Within PBEsol, Ge₅Si₉C₂ (space group Pmm2, No. 25) is found to have a density of states within about 0.4 eV of the Fermi level of 0.065 states/eV per atom.
Hf₂Bi (space group I4/mmm, No. 139) was studied in PBEsol, where its volume equals 22.7 Å³/atom.
Within vdW-DF-C09, the (101̄1) Cu₃Si₂ surface (space group R3̄m, No. 166) (4.6 Å thick layer) (remark: doubtful: it includes the strain energy of another functional's geometry) is found to have a surface energy of 1.65 J/m2.
Within LDA, neutral As on the Ga site (next to 4 Sb) in Ga₂Al₅As₂Sb₅ (space group R3m, No. 160) (supercell size: 42 atoms, reference: pure elements) (remark: doubtful: it includes the strain energy of another functional's geometry) is found to have a formation energy of 1.40 eV.
Within r2SCAN, TlSe-type KInS2 (space group I4/mcm) is found to have a computed widest gap near the Fermi level of 2.723 eV and a computed gap between filled and empty levels of 2.723 eV.
Within DSH, Te substituting for Se in Cd4AsSe2I (space group I-42m) (1 in 8) is found to have a computed widest gap near the Fermi level of 1.566 eV and a computed gap between filled and empty levels of 1.566 eV.
Neutral Ta on the Cu site in Ta₄CuGa (space group P4/mcc, No. 124) (24 atoms/cell) was studied in PBEsol, where its density of states within about 0.4 eV of the Fermi level equals 0.675 states/eV per atom.
Within HSE06, P incorporated on the Se sublattice (next to 3 Cd and 1 Hg) in Cd₂Hg₂SSe₃ (space group R3m, No. 160) (1/12 substitution) is found to have a computed widest gap near the Fermi level of 0.491 eV and a computed gap between filled and empty levels of 0.000 eV.